With TASK, we obtain for an O vacancy near the HfO2/In-terminated InP(001) interface (1.2 Å into the amorphous HfO2 from interface 1, the upper cation-terminated (001) face of InP against HfO2, at a site bonded to 2 Hf + 1 In) (remark: one site in one model; a metastable level in HSE06; a nearby site is lower; a lower state of another sort isn't counted; a lower structure may be missing; the same calculation in HSE06 missed its lab check) a transition level above valence band of InP (+2/+1) of 0.90 eV.